Computed values

| Compound | Symmetry | Case | Theory | Remark | Result |
|---|---|---|---|---|---|
| V6AuSi (vanadium gold silicide) | Pm-3, No. 200 | Au_Si⁰, supercell size: 32 atoms | PBEsol+DMFT | - | largest paramagnetic-state d-shell local moment at long times 0.349 Bohr magnetons; max. d-shell μ_inst 1.931 Bohr magnetons |
| FeRhS4 (iron rhodium sulfide) | P21/c, No. 14 | (010)-oriented surface, 11.0 Å thick layer | r²SCAN | doubtful: it includes the strain energy of another functional's geometry | E_surf 0.50 J/m² |
| Cr3Si-type Ta3Pt | - | - | r²SCAN | - | cell volume per atom 17.3 Å³ per atom |
| Fe6Co | R-3m | - | r²SCAN | doubtful: it includes the strain energy of another functional's geometry | enthalpy of formation -0.05 eV/atom |